{"formula": "Ta in place of one Mo atom 3.1 Å below the Si-terminated tetragonal MoSi2(112) surface", "xc": "RPBE on rescaled rev-vdW-DF2 geometries", "remark": "the same calculation in rev-vdW-DF2 missed its lab check on pure metals", "substitution energy of Ta for Mo relative to bulk Ta and bulk Mo [eV]": 0.50, "energy change on moving the impurity to this site from an equivalent site 5.0 Å below the surface [eV]": -0.05}
{"formula": "Ru substituting for one Co atom at a depth of 1.9 Å in Co/Si-terminated CoSi2(110)", "xc": "r2SCAN+rVV10 on rescaled rev-vdW-DF2 geometries", "remark": "the same calculation in rev-vdW-DF2 missed its lab check on pure metals; metastable, as the impurity lies lower away from the site", "Ru-for-Co substitutional energy E_subst (reference states: pure solid Ru, pure ferromagnetic solid Co) [eV]": 0.69, "energy change on moving the impurity to this site from an equivalent site 3.8 Å below the surface [eV]": -0.02}
{"formula": "one substitutional carbon atom on the titanium sublattice 4.6 Å beneath the Si/Ti-terminated (131) facet of TiSi2 in the C54 structure", "case": "axes a < b < c, C relaxes off the site", "xc": "BEEF-vdW on rescaled rev-vdW-DF2 geometries", "remark": "the same calculation in rev-vdW-DF2 missed its lab check on pure metals", "reaction energy for C substitution on the Ti site, consuming CH4(g) and producing 2 H2(g) and Ti(s) [eV]": 6.38}
{"formula": "substitutional Ti at a lattice site 3.9 Å below the stepped Ru(10-15) surface", "xc": "BEEF-vdW on rescaled rev-vdW-DF2 geometries", "remark": "the same calculation in rev-vdW-DF2 missed its lab check on pure metals", "substitution energy of Ti for Ru relative to bulk Ti and bulk Ru [eV]": -1.21}
{"formula": "Si in place of one Rh atom 3.7 Å below the Rh(100) surface", "xc": "rev-vdW-DF2", "remark": "this method missed its lab check on pure metals", "substitution energy of Si for Rh relative to bulk Si and bulk Rh [eV]": -1.09}
{"formula": "Si-terminated Mo3Si(110) with one Mo atom 1.5 Å below the surface replaced by Hf", "xc": "RPBE on rescaled rev-vdW-DF2 geometries", "remark": "the same calculation in rev-vdW-DF2 missed its lab check on pure metals", "substitution energy of Hf for Mo relative to bulk Hf and bulk Mo [eV]": -0.14, "energy change on moving the impurity to this site from an equivalent site 4.1 Å below the surface [eV]": -0.10}
{"formula": "Ge in place of one Ru atom in the top plane of the Al/Ru-terminated RuAl(110) surface", "xc": "rev-vdW-DF2", "remark": "this method missed its lab check on pure metals", "substitution energy of Ge for Ru relative to bulk Ge and bulk Ru [eV]": -0.86, "energy change on moving the impurity to this site from an equivalent site 4.2 Å below the surface [eV]": -1.87}
{"formula": "F in place of one Si atom 2.5 Å below the Ni/Si-terminated NiSi(111) surface", "case": "axes b < a < c", "xc": "RPBE on rescaled rev-vdW-DF2 geometries", "remark": "the same calculation in rev-vdW-DF2 missed its lab check on pure metals", "substitution energy ΔE_sub (F source: HF gas minus 0.5 H2, Si sink: solid Si) [eV]": 3.03, "energy change on moving the impurity to this site from an equivalent site 4.9 Å below the surface [eV]": 0.10}
{"formula": "one In atom filling a single Ni vacancy 2.1 Å beneath the Al/Ni-terminated (110) facet of NiAl", "xc": "r2SCAN+rVV10 on rescaled rev-vdW-DF2 geometries", "remark": "the same calculation in rev-vdW-DF2 missed its lab check on pure metals; metastable, as a structure with a displaced host atom lies over 1 eV lower", "incorporation energy of In in place of Ni (In supplied by gaseous InH3 minus 3/2 H2, removed atom added to the ferromagnetic Ni crystal) [eV]": 0.68, "energy change on moving the impurity to this site from an equivalent site 4.2 Å below the surface [eV]": -0.59}
{"formula": "N-terminated (10-11) surface of epsilon-phase TaN containing one B-on-Ta point defect at a depth of 3.7 Å", "case": "B relaxes off the site", "xc": "BEEF-vdW on rescaled rev-vdW-DF2 geometries", "remark": "the same calculation in rev-vdW-DF2 missed its lab check on pure metals", "ΔE_sub (B from BH3(g) − 3/2 H2(g), Ta to Ta(s)) [eV]": 3.37}
{"formula": "Rh substituting for Ni in amorphous Ni60Nb40", "case": "mean over sites", "xc": "PBEsol on r2SCAN geometries", "remark": "not checked against measurements; a learned potential made the glass; only 2 sites gave a value", "substitutional defect formation energy (bulk Rh and bulk Ni reservoirs) [eV]": -0.17}
{"formula": "Al substituting for one Si atom at a depth of 3.4 Å in Si/Ti-terminated TiSi(210)", "case": "axes b < c < a", "xc": "BEEF-vdW on rescaled rev-vdW-DF2 geometries", "remark": "the same calculation in rev-vdW-DF2 missed its lab check on pure metals", "substitution energy of Al for Si relative to bulk Al and bulk Si [eV]": 1.01, "energy change on moving the impurity to this site from an equivalent site 5.0 Å below the surface [eV]": 0.09}
{"formula": "Al-terminated Al3Ti(110) with one Ti atom 1.3 Å below the surface replaced by S", "case": "S relaxes off the site", "xc": "rev-vdW-DF2", "remark": "this method missed its lab check on pure metals; metastable, as the impurity lies lower away from the site", "E_f(S_Ti) referenced to H2S(g) − H2(g) and solid Ti [eV]": 0.87, "energy change on moving the impurity to this site from an equivalent site 4.0 Å below the surface [eV]": -0.37}
{"formula": "S-substituted θ-CuAl2(001) (Al-terminated, one Al → S, site depth 4.7 Å)", "case": "S relaxes off the site", "xc": "rev-vdW-DF2", "remark": "this method missed its lab check on pure metals", "E_f(S_Al) referenced to H2S(g) − H2(g) and solid Al [eV]": 0.41}
{"formula": "Si-terminated TaSi2(10-12) with one Ta atom 4.2 Å below the surface replaced by As", "xc": "rev-vdW-DF2", "remark": "this method missed its lab check on pure metals; metastable, as a structure with a displaced host atom lies lower", "ΔE_sub (As from AsH3(g) − 3/2 H2(g), Ta to Ta(s)) [eV]": 3.34}
{"formula": "Cu in place of one Ni atom 0.7 Å below the Si-terminated NiSi2(111) surface", "xc": "RPBE on rescaled rev-vdW-DF2 geometries", "remark": "the same calculation in rev-vdW-DF2 missed its lab check on pure metals", "Cu-for-Ni substitutional energy E_subst (reference states: pure solid Cu, pure ferromagnetic solid Ni) [eV]": 1.48, "energy change on moving the impurity to this site from an equivalent site 3.8 Å below the surface [eV]": -0.32}
{"formula": "Ag in place of one Si atom in the top plane of the Si-terminated MnP-type RhSi(011) surface", "case": "axes b < a < c", "xc": "RPBE on rescaled rev-vdW-DF2 geometries", "remark": "the same calculation in rev-vdW-DF2 missed its lab check on pure metals", "substitution energy of Ag for Si relative to bulk Ag and bulk Si [eV]": 1.55, "energy change on moving the impurity to this site from an equivalent site 4.2 Å below the surface [eV]": -1.88}
{"formula": "Ni placed in a single Ti vacancy 1.3 Å below the γ-TiAl(110) surface with Al termination", "case": "indices of the four-atom cell", "xc": "RPBE on rescaled rev-vdW-DF2 geometries", "remark": "the same calculation in rev-vdW-DF2 missed its lab check on pure metals", "substitution energy E_sub (Ni from FM bulk Ni, Ti to bulk Ti) [eV]": 0.12, "energy change on moving the impurity to this site from an equivalent site 4.2 Å below the surface [eV]": -0.07}
{"formula": "As_Ru in RuSi(110) (CsCl type, Ru/Si termination, depth 0.2 Å)", "case": "As relaxes off the site", "xc": "r2SCAN+rVV10 on rescaled rev-vdW-DF2 geometries", "remark": "the same calculation in rev-vdW-DF2 missed its lab check on pure metals; metastable, as the impurity lies lower away from the site", "ΔE_sub (As from AsH3(g) − 3/2 H2(g), Ru to Ru(s)) [eV]": 0.87, "energy change on moving the impurity to this site from an equivalent site 4.2 Å below the surface [eV]": -3.56}
{"formula": "substitutional I at a lattice site 4.0 Å below the ferromagnetic Ni(111) surface", "xc": "BEEF-vdW on rescaled rev-vdW-DF2 geometries", "remark": "the same calculation in rev-vdW-DF2 missed its lab check on pure metals", "formation energy of substitutional I on the Ni site, with μ_I from gas-phase HI − ½ H2 and μ_Ni from ferromagnetic bulk Ni [eV]": 2.35}
{"formula": "Ni2Si(100) (δ phase, Ni termination) with Mo on one top-plane Ni site", "case": "axes b < a < c", "xc": "BEEF-vdW on rescaled rev-vdW-DF2 geometries", "remark": "the same calculation in rev-vdW-DF2 missed its lab check on pure metals; the clean slab may be magnetic", "Mo-for-Ni substitutional energy E_subst (reference states: pure solid Mo, pure ferromagnetic solid Ni) [eV]": 1.68}
{"formula": "Ti in place of one Nb atom 3.3 Å below the Si-terminated NbSi2(10-12) surface", "xc": "rev-vdW-DF2", "remark": "this method missed its lab check on pure metals", "substitution energy of Ti for Nb relative to bulk Ti and bulk Nb [eV]": -0.06, "energy change on moving the impurity to this site from an equivalent site 4.1 Å below the surface [eV]": -0.10}
{"formula": "Ta(110) slab with a single Al-for-Ta substitution at 4.6 Å depth", "xc": "RPBE on rescaled rev-vdW-DF2 geometries", "remark": "the same calculation in rev-vdW-DF2 missed its lab check on pure metals", "substitution energy of Al for Ta relative to bulk Al and bulk Ta [eV]": -0.34}
{"formula": "W(100) slab with a single Zn-for-W substitution at 1.5 Å depth", "xc": "r2SCAN+rVV10 on rescaled rev-vdW-DF2 geometries", "remark": "the same calculation in rev-vdW-DF2 missed its lab check on pure metals", "substitution energy of Zn for W relative to bulk Zn and bulk W [eV]": 1.33, "energy change on moving the impurity to this site from an equivalent site 4.6 Å below the surface [eV]": -0.13}